First-principles data

initially clean a-InGaZnO4 carrying 1.7 HCl per square nanometre, recoil ejection of Cl from the surface, Cl coordinated to 1 Ga of the surface and sitting 0.61 Å below the top atom, one run after a 5.158 eV kick straight out along the normal, lateral cell area 1.16 nm², 0 K
functional: r²SCAN molecular dynamics
remark: a learned potential made the glass
F_restoring on Cl at t = 10.3 fs: 2.34 eV/Å
F_restoring on Cl at t = 20.8 fs: 2.16 eV/Å
F_restoring on Cl at t = 34.3 fs: 1.64 eV/Å
F_restoring on Cl at t = 50.8 fs: 1.19 eV/Å
F_restoring on Cl at t = 68.8 fs: 0.65 eV/Å
F_restoring on Cl at t = 91.3 fs: 0.38 eV/Å

initially bare Pt(111), then modified (added Cl: 1.2 per nm²), recoil ejection of Cl from the surface, kick along the outward normal to the Cl atom, which has 3 Cl-Pt bonds to the surface and is outermost, 0.80 nm² cell at 0 K, one trajectory after a recoil of 3.014 eV
functional: r²SCAN molecular dynamics
F_restoring on Cl at t = 14.49 fs: 1.61 eV/Å
F_restoring on Cl at t = 27.71 fs: 1.63 eV/Å
F_restoring on Cl at t = 47.81 fs: 1.15 eV/Å
F_restoring on Cl at t = 73.92 fs: 0.51 eV/Å
F_restoring on Cl at t = 105.18 fs: 0.24 eV/Å